Calculated properties

* monoclinic Cu2O5Se (C2/m, monoclinic): r2SCAN meta-GGA electron band mass 8.50 m_0
* tetragonal IrSrGe3 (I4mm, tetragonal): r2SCAN meta-GGA average net Bader charge per Sr atom 1.40 e, average net Bader charge per Ir atom -1.20 e, average net Bader charge per Ge atom -0.07 e